Computed values

Crystal	Symmetry	System	Theory	Result
Zr<sub>5</sub>Si<sub>2</sub>As	Fmmm, No. 69	W<sub>Zr</sub> center (4-fold site), sublattice concentration 1/20	r2SCAN	lattice constant a 9.721 Å; lattice constant b 9.723 Å; lattice constant c 12.80 Å; mean distance from the doped site to its 4 nearest neighbours 2.639 Å; change in volume per atom -1.109 %
2H-TaS<sub>2</sub>	-	La<sub>Ta</sub> center, sublattice concentration 1/8	r2SCAN+D3(BJ)	lattice constant a 3.416 Å; lattice constant c 12.13 Å; mean distance from the doped site to its 6 nearest neighbours 2.715 Å; change in volume per atom 6.227 %